Calculated properties

crystal; space group; case; functional; remark; result
HfNi4Si4Sr; C2/m; -3% isotropic strain within the (010) plane; PBEsol; -; "longest distance from Hf to its first shell of neighbours 3.110 Å; strain normal to the (010) plane 2.577 %"
cubic double perovskite CdO6Sr2W; Fm-3m; -; PBEsol; -; calculated band gap 2.93 eV
BaSrZr2O6; Fm-3m; -; SevenNet-l3i5 (machine-learned potential); -; lowest optical phonon at the zone centre (negative if imaginary) -136.3 cm⁻¹
Cu2IN; I-4m2; pressurized to 2 GPa; LDA; -; "lattice constant a 3.524 Å; lattice constant c 11.84 Å; density 6.053 g/cm³; mean distance to the nearest neighbour 1.995 Å; shortest distance from I to its first shell of neighbours 2.558 Å; longest distance from I to its first shell of neighbours 2.558 Å"
α-Mg; -; -3.6% biaxial strain in (11-20), no Poisson relaxation; LDA; doubtful; density of states within about 0.2 eV of the Fermi level 0.369 states/eV per atom
Cd3In; Pm-3m; -; PBE; -; volume 23.9 Å³/atom
GaN3ScY; Pm; lattice parameters set to YScAlN3 values; PBE; -; electron effective mass 0.37 m_e
Li3SbTe4; P-43m; -; r2SCAN; -; "Poisson's ratio (Hill average) 0.257; longitudinal speed of sound in a polycrystal 1.736 km/s; transverse speed of sound in a polycrystal 0.993 km/s; elastic Debye temperature 96.54 K"